Simulation summary

compound	system	functional	remark	result
amorphous HfO$_2$ surface with an OH density of 6.7 nm⁻²	reaction [C4H9O3P]H* + Hf(OtBu)4 → [C4H9O3P]Hf(OtBu)3* + tBuOH (Hf(OtBu)4 = tetrakis(tert-butoxo)hafnium) at a full inhibitor layer of butylphosphonic acid (bound by BuPO3H2 + OH* → PC4H10O3* + H2O; 3.3 per nm²), less one molecule per cell,, supercell area of 1.19 nm²	optB88-vdW//r2SCAN+rVV10	not checked against measurements; crowded by its periodic images; one patch of a glass that a learned potential made	E$_a$ from the adsorbed state 0.84 eV
amorphous Ta$_2$O$_5$ surface with an OH density of 4.7 nm⁻²	reaction HfCpCl3 → Hf(C5H5)Cl2* + Cl* (HfCpCl3 = trichloro(cyclopentadienyl)hafnium), supercell area of 1.27 nm²	rev-vdW-DF2//r2SCAN+rVV10	r2SCAN+rVV10 missed its lab check on barriers; includes a surface proton's move; one patch of a glass that a learned potential made; the saddle may be that of another motion; the slab has a lower form	E$_a$ from the adsorbed state 1.03 eV
methylated a-SiO$_2$ (SiOCH model) with 2.8 Si-CH$_3$ and 1.4 OH per nm²	reaction Ru(tmm)(CO)3 → Ru(tmm)(CO)2* + CO (Ru(tmm)(CO)3 = tricarbonyl(trimethylenemethane)ruthenium), supercell area of 1.45 nm²	rev-vdW-DF2//r2SCAN+rVV10	r2SCAN+rVV10 missed its lab check on barriers; one patch of a glass that a learned potential made; the slab may have a lower form	E$_a$ from the adsorbed state 1.76 eV; E$_{TS}$ relative to the separated reactants 1.21 eV
monolayer MoS2	etch step Cl2(g) → Cl (held as an anion, near the surface but with no covalent bond to it) + Cl (on 1 S) (Cl2 breaking its Cl-Cl bond), cell area 1.40 nm²	r2SCAN+rVV10	not checked against measurements; a lower path may exist	intrinsic activation energy (relative to the adsorbed reactant) 1.34 eV; transition state energy with respect to the separated reactants 1.09 eV; barrier height for the reverse reaction 0.21 eV; max_(i<j) (E$_j$ − E$_i$) along the reaction path 1.34 eV
clean TiN(100)	reaction MoCl5 → MoCl4* + Cl* at a full inhibitor layer of benzotriazole (bound by benzotriazole → C6H4N3* + ½ H2; 5.0 per nm²), supercell area of 1.78 nm²	rev-vdW-DF2//r2SCAN+rVV10	not checked against measurements; from a constrained structure, not a true saddle; its electronic state is in doubt; the adsorbed precursor is ionized, so this holds only at about one per cell	E$_a$ from the adsorbed state 4.86 eV
adsorbate-free AlAs(110)	reaction SiH4(g) → SiH3* + H* (dissociative adsorption; SiH3 goes to the As atom and H to the Al atom) at two bonded surface atoms (bare Al and bare As), simulation cell of area 1.36 nm²	r2SCAN+rVV10	this method missed its lab check on barriers	E$_a$ (from the adsorbed state) 0.76 eV; TS energy relative to isolated reactants 0.31 eV; reverse activation barrier E$_a$,r 1.06 eV; effective activation barrier E$_{eff}$ (maximum height of any state above any preceding state) 0.76 eV
clean TiO$_2$(110) (rutile)	ligand transfer O* + CCl4 → O-CCl3* + Cl*, which hands Cl to a top Ti atom (originally bonded to 5 O), cell area 1.15 nm²	HSE06-D3(BJ)//r2SCAN+rVV10	not checked against measurements; sensitive to the slab's thickness; the saddle may be that of another motion	intrinsic activation energy (relative to the adsorbed reactant) 1.35 eV; transition state energy with respect to the separated reactants 0.52 eV; max_(i<j) (E$_j$ − E$_i$) along the reaction path 1.35 eV
amorphous Si$_2$N$_2$O with NH$_2$, OH and NH surface densities of 1.7, 3.4 and 3.4 nm⁻², respectively	etch step (*NH)2(*O)Si(OH) + HF(g) → (*NH)(*O)SiF(OH) + *NH2 (HF breaking the Si-N back bond), attack on the 1.73 Å bond of the Si with pre-reaction bonds to O (1.62, 1.66 Å) and N (1.70, 1.73 Å), in a cell of 1.18 nm²	r2SCAN+rVV10	this method missed its lab check on barriers; a higher saddle may lie on the way; its edge-sharing tetrahedra may be unusually reactive; one patch of a glass that a learned potential made; one site of one small amorphous model; the surface is metastable, as it has a lower form	energy barrier from the adsorbed reactants to the transition state 1.03 eV; TS energy relative to isolated reactants 0.15 eV; backward barrier 1.24 eV
clean Si(001)-2×1, strained by +1.5% in its plane	reaction C (second layer) + Si (top layer) → C (top layer) + Si (second layer) (direct exchange between the top two layers; the two bonded atoms swap places directly, with no adatom or vacancy to help), 2.44 nm² cell	RPBE//r2SCAN+rVV10	not checked against measurements	ΔE‡ (from an intermediate) 1.62 eV; reverse activation barrier E$_a$(rev) 2.07 eV; ΔE‡_overall, largest rise from any state to a subsequent one 1.63 eV
clean AlN(10$\bar{1}$0) surface	etch step *NH + HBr(g) → Br (on 1 Al) + *NH-H (HBr splitting its H-Br bond; once the site has reacted with 1 HBr), in-plane cell area of 0.93 nm²	rev-vdW-DF2//r2SCAN+rVV10	not checked against measurements	energy barrier from the adsorbed reactants to the transition state 0.37 eV; TS energy relative to isolated reactants -0.29 eV; backward barrier 1.82 eV
pristine W(110)	reaction 2 SiC4H11O3* → SiC4H10O3* + C4H10 + SiH2O3* at a full inhibitor layer of butyltrihydroxysilane (bound by Si(nBu)(OH)3 → SiC4H11O3* + ½ H2; 5.4 per nm²), supercell area of 1.48 nm²	r2SCAN+rVV10	this method missed its lab check on layers' densities and losses; other bonds change too	energy barrier to reaction 2.34 eV
GaAs(110), with one OH on each top Ga and one H on each top As	etch step *Ga + *OH + HBr(g) → *Ga-Br + H2O(g) (HBr turning OH into H2O), 1.35 nm² cell	rev-vdW-DF2//r2SCAN+rVV10	not checked against measurements; a higher saddle may lie on the way; the saddle covers only a later part of the step; the surface is metastable, as it has a lower form	ΔE‡ relative to the initial state 0.10 eV; transition state energy with respect to the separated reactants -0.89 eV; largest cumulative energy rise from any state to a later one on the reaction and desorption pathway 0.48 eV
H-covered Si(111)	reaction Si2H6(g) + H* → Si2H5* + H2(g) (exchange with a surface group; the molecule's Si atom gives one of its own H atoms to the leaving group, and takes the surface's) at a surface Si atom, 1.15 nm² cell	HSE06-D3(BJ)//r2SCAN+rVV10 with a CCSD(T) cluster correction	not checked against measurements	E$_a$ (from the adsorbed state) 2.34 eV; TS energy relative to isolated reactants 2.05 eV; E(TS) − E(adsorbed products) 2.45 eV; overall barrier E$_b$ (biggest climb from any state to a downstream state, up to and including desorption) 2.34 eV
β-phase ZrF$_4$(100) with a single added ZrF$_4$ unit	ligand transfer F* + Hhfac → hfac* + HF, which hands hfac to the added Zr atom (originally bonded to 6 F), cell area 1.54 nm²	ωB97M-V//r2SCAN+rVV10	r2SCAN+rVV10 missed its lab check on barriers; a lower path may exist; the saddle may be that of another motion	intrinsic activation energy (relative to the adsorbed reactant) 0.95 eV; transition state energy with respect to the separated reactants -0.17 eV; reverse reaction barrier with the products still adsorbed 0.04 eV
amorphous Al$_2$O$_3$ surface with an OH density of 7.2 nm⁻²	reaction WOCl4 → WOCl3* + Cl* (with one of the surface's O pulled off it and onto the W in the product's settled form), supercell area of 1.11 nm²	HSE06-D3(BJ)//r2SCAN+rVV10	r2SCAN+rVV10 missed its lab check on barriers; a higher saddle may lie on the way; includes a surface proton's move; one patch of a glass that a learned potential made; other bonds change too; the slab has a lower form	E$_a$ from the adsorbed state 0.60 eV
(100) germanium with a 2×1 dimer reconstruction and every dimer atom singly H-terminated	etch step (*Ge)2(*GeH)GeH + HF(g) + NH3(g) → (*Ge)2(*GeH)GeF + H2(g) + NH3(g) (HF replacing H, with NH3 as the proton's relay), in-plane cell area of 1.28 nm²	RPBE//r2SCAN+rVV10	r2SCAN+rVV10 missed its lab check on barriers	energy barrier from the adsorbed reactants to the transition state 1.09 eV; TS energy relative to isolated reactants 0.92 eV; E(TS) − E(adsorbed products) 1.12 eV